* a-InGaZnO4 cooled at a rate of 3 × 10¹² K/s, Ga atom (neighbours O at 1.84, 1.84, 1.86 and 1.87 Å; nearest metal Zn at 3.17 Å), defect-free, quenched sample 3: LAK ΔSCF on r²SCAN geometries (remark: not checked against measurements; a learned potential made the glass) Ga 2p chemical shift in binding energy, referenced to the average of all Ga sites in the defect-free film -0.27 eV